{"formula": "TaRhSn", "sg": "F-43m", "xc": "DFT-HSE06", "total magnetic moment per atom [μB per atom]": 0.0}
{"formula": "PbMoO(BO3)", "sg": "Pmc21", "xc": "DFT-r2SCAN", "total magnetic moment per atom [μB per atom]": 0.0}